First-principles data

Within r²SCAN, ScBeAlC2 (space group P3m1) is found to have an energy of formation of -0.5 eV/atom.
Within r²SCAN, Sc₂HfTi₂C₄ (scandium hafnium titanium carbide) (space group C2/m) is found to have a density of 5.84 g/cm³, a cohesive energy of 6.86 eV/atom and a states at Fermi level of 0.317 per eV per atom.
The (101) surface of Ag4AuRu3(SO4)8 (space group P-1) was studied in r²SCAN, where its surface energy equals 0.5 J/m2.
Within r²SCAN, Li₁₂Al₁₃O₂₆ (lithium aluminum oxide) (space group P-1) is found to have a net moment of 0.0 μB/atom.
Within r2SCAN+rVV10, Sn₃O₄F₄ (space group P-4m2) is found to have a volume of 13 Å³/atom.
Within r²SCAN, SrRh (space group Cmcm) is found to have a shear modulus of 22 GPa and a Young's modulus of 57 GPa.
AgCs₂SbBr₆ double perovskite (space group Fm-3m) was studied in r2SCAN+rVV10, where its density equals 4.69 g/cm³, its energy above competing phases equals -4 meV/atom and its cohesive energy equals 2.88 eV/atom.
Within r²SCAN, Sc₃ZrN (scandium zirconium nitride) (space group R-3m) is found to have a volume of 19 Å³/atom.
a (100)-oriented ordered Ba₁.₅Sr₀.₅Si surface (space group P2₁/m) was studied in r²SCAN, where its adsorption energy of whole NH3 in r2SCAN equals -0.58 eV.
Na₂Ta₃B₈ (sodium tantalum boride) (space group R-3m) was studied in r²SCAN, where its energy of formation equals -0.5 eV/atom.
Within GGA-PBEsol, the (20-5) surface of Lu4Hf6Ga2N5 (space group C2/m) is found to have a work function of 3.5 eV.
Ca2Bi2O7 (space group C2/c) was studied in r²SCAN, where its shear modulus equals 66 GPa and its Young's modulus equals 167 GPa.
TaWC (tantalum tungsten carbide) (space group P4/nmm) was studied in r²SCAN, where its volume equals 13 Å³/atom.
Within r²SCAN, a (102)-oriented intermetallic LaNi₂Ir₃ surface (space group Amm2) (no spin) is found to have a surface energy of 1.9 J/m2.
ordered OsGa₀.₅Al₁.₅ (space group C2) was studied in DD-r2SCANH with spin-orbit coupling, where its excess of the least direct gap over the band gap by DD-r2SCANH equals 0.41 eV.
RbBa₂VO₅ (rubidium barium vanadium oxide) (space group I4/mcm) was studied in r²SCAN, where its volume equals 18 Å³/atom.